First-principles data

La₂Y₂Sc₃AlO₁₂ [No. 81]
functional: MACE-MPA-0+D3(BJ) (machine-learned potential)
remark: doubtful: the cell and its end members may not have kept one structure
alloy formation enthalpy from the I4̄2m parent compounds LaYAl₂O₆ and LaYSc₂O₆: 11.74 meV per atom